Within rev-vdW-DF2, an adlayer of CHC on Al/Cu-terminated θ-CuAl2(101) (1.41 nm² cell) (remark: not checked against measurements; the surface itself rearranges) is found to have an average formation energy per adsorbate at a coverage of 5.7 nm⁻², relative to gas-phase CH$_4$ and H$_2$ of 3.28 eV, an average formation energy per adsorbate at a coverage of 8.5 nm⁻², relative to gas-phase CH$_4$ and H$_2$ of 3.55 eV and an average formation energy per adsorbate at a coverage of 12.8 nm⁻², relative to gas-phase CH$_4$ and H$_2$ of 3.83 eV.
an adlayer of Cp on Al-terminated Ni2Al3(10-11) (1.21 nm² cell) was studied in rev-vdW-DF2 (remark: not checked against measurements), where its average formation energy per adsorbate at a coverage of 0.8 nm⁻², relative to gas-phase CH$_4$ and H$_2$ equals 4.31 eV, its average formation energy per adsorbate at a coverage of 1.7 nm⁻², relative to gas-phase CH$_4$ and H$_2$ equals 4.44 eV, its average formation energy per adsorbate at a coverage of 2.5 nm⁻², relative to gas-phase CH$_4$ and H$_2$ equals 4.58 eV, its average formation energy per adsorbate at a coverage of 3.3 nm⁻², relative to gas-phase CH$_4$ and H$_2$ equals 4.82 eV, its average formation energy per adsorbate at a coverage of 4.1 nm⁻², relative to gas-phase CH$_4$ and H$_2$ equals 5.21 eV and its average formation energy per adsorbate at a coverage of 5.0 nm⁻², relative to gas-phase CH$_4$ and H$_2$ equals 5.58 eV.